Calculated properties

glassy InGaZnO₄, O atom (bonded to 2 Ga and 1 Zn; 2.23 Å from the defect) at interstitial H (charge -1; as a hydroxyl; nearest metals Zn at 2.3 Å, Zn at 2.5 Å, Zn at 2.6 Å, In at 2.7 Å and Ga at 3.3 Å)
functional: DFT (r2SCAN)
remark: not checked against measurements; a learned potential made the glass; it may ionize in a larger cell; metals trap two of the electrons, and in HSE06 such forms are almost never as stable as charge +1; without the cell's charged background, about 0.2 eV higher per unit of positive charge; with the core hole its sign may differ
initial-state contribution to the O 1s binding energy shift from the average over O atoms in the defect-free film: -0.79 eV
ΔEB(O 1s, initial state) with respect to the same site in the defect-free cell: 0.02 eV